DFT results

alpha-quartz SiO2 in P3221, S_O defect; DD-RSH-CAM (remark: a charge may not be stable; the carriers may be the host's own; a further charge may be stable); highest stable defect charge state 4 e
wurtzite BeO, Au_Be defect; DD-RSH-CAM (remark: the carriers may be the host's own; a charge may not be stable; a further charge may be stable; this method missed its lab check); highest stable defect charge state 3 e
Zn4SeS3 in P-43m, Te on S's site, an ordered alloy; DD-RSH-CAM (remark: a charge may not be stable; a further charge may be stable); highest stable defect charge state 2 e; lowest stable charge state q 0.00 e
BiSbTe3 in P2/m, Ba_Bi defect, an ordered alloy; DD-RSH-CAM (remark: this method missed its lab check); highest stable defect charge state 0.00 e; lowest stable charge state q -1 e